Simulation summary

We ran PBEsol on Si diffusion along the Σ7 (321)[-111] symmetric tilt grain boundary in bcc W (remark: the same calculation in r2SCAN missed its lab check) and found that its migration barrier of the pair of substitutional Si and a vacancy on W sites (along [-111]) is 1.99 eV, its migration barrier of the pair of substitutional Si and a vacancy on W sites (along [1-45]) is 3.06 eV, its migration barrier of the Si interstitial or interstitialcy (along [-111]) is 0.38 eV and its migration barrier of the Si interstitial or interstitialcy (along [1-45]) is 4.05 eV.